Simulation summary

## cubic TiSrO3, chromium substituting for strontium
DFT-r2SCAN results
nearest-neighbour distance d_NN of Cr (neighbour: O), charge 0: 2.08 Å
off-center displacement of Cr (charge state 0): 0.85 Å

## B-Nb2O5 [C2/c], Cr on Nb's site
DFT-HSE06 results
nearest-neighbour distance d_NN of Cr (neighbour: O), charge +1: 1.56 Å
off-center displacement of Cr (charge state +1): 0.04 Å
nearest-neighbour distance d_NN of Cr (neighbour: O), charge 0: 1.56 Å
off-center displacement of Cr (charge state 0): 0.08 Å
nearest-neighbour distance d_NN of Cr (neighbour: O), charge -1: 1.69 Å
off-center displacement of Cr (charge state -1): 0.14 Å

## rutile TiO2 [P4_2/mnm, tetragonal], chromium interstitial
DFT-HSE06 results
nearest-neighbour distance d_NN of Cr (neighbour: O), charge +6: 1.61 Å
nearest-neighbour distance d_NN of Cr (neighbour: O), charge +4: 1.79 Å
nearest-neighbour distance d_NN of Cr (neighbour: O), charge +3: 1.87 Å
nearest-neighbour distance d_NN of Cr (neighbour: O), charge +1: 1.89 Å
nearest-neighbour distance d_NN of Cr (neighbour: O), charge 0: 1.89 Å

## TiZrPb2O6 [R3m, rhombohedral], chromium substituting for titanium
DFT-HSE06 results
remark: this charge state isn't settled
nearest-neighbour distance d_NN of Cr (neighbour: O), charge +2: 1.65 Å
off-center displacement of Cr (charge state +2): 0.04 Å
nearest-neighbour distance d_NN of Cr (neighbour: O), charge +1: 1.61 Å
off-center displacement of Cr (charge state +1): 0.04 Å
nearest-neighbour distance d_NN of Cr (neighbour: O), charge 0: 1.80 Å
off-center displacement of Cr (charge state 0): 0.07 Å

## ZrO2 [P4_2/nmc, tetragonal], chromium interstitial
DFT-r2SCAN results
remark: this charge state isn't settled
nearest-neighbour distance d_NN of Cr (neighbour: O), charge +6: 1.71 Å
nearest-neighbour distance d_NN of Cr (neighbour: O), charge +5: 1.79 Å
nearest-neighbour distance d_NN of Cr (neighbour: O), charge +2: 1.94 Å
nearest-neighbour distance d_NN of Cr (neighbour: O), charge +1: 2.01 Å
nearest-neighbour distance d_NN of Cr (neighbour: O), charge 0: 2.02 Å

## beta-Ga2O3 [C2/m], interstitial Cr
DFT-r2SCAN results
nearest-neighbour distance d_NN of Cr (neighbour: O), charge +4: 1.80 Å
nearest-neighbour distance d_NN of Cr (neighbour: O), charge +3: 1.90 Å
nearest-neighbour distance d_NN of Cr (neighbour: O), charge +1: 1.89 Å
nearest-neighbour distance d_NN of Cr (neighbour: O), charge 0: 1.95 Å

## bromellite (BeO), chromium substituting for beryllium
DFT-r2SCAN results
remark: this charge state isn't settled
nearest-neighbour distance d_NN of Cr (neighbour: O), charge +2: 1.75 Å
off-center displacement of Cr (charge state +2): 0.21 Å
nearest-neighbour distance d_NN of Cr (neighbour: O), charge +1: 1.83 Å
off-center displacement of Cr (charge state +1): 0.25 Å
nearest-neighbour distance d_NN of Cr (neighbour: O), charge 0: 1.94 Å
off-center displacement of Cr (charge state 0): 0.17 Å

## rhombohedral TiBaO3, chromium substituting for titanium
DFT-HSE06 results
remark: this charge state isn't settled
nearest-neighbour distance d_NN of Cr (neighbour: O), charge +2: 1.65 Å
off-center displacement of Cr (charge state +2): 0.19 Å
nearest-neighbour distance d_NN of Cr (neighbour: O), charge +1: 1.72 Å
off-center displacement of Cr (charge state +1): 0.17 Å
nearest-neighbour distance d_NN of Cr (neighbour: O), charge 0: 1.77 Å
off-center displacement of Cr (charge state 0): 0.05 Å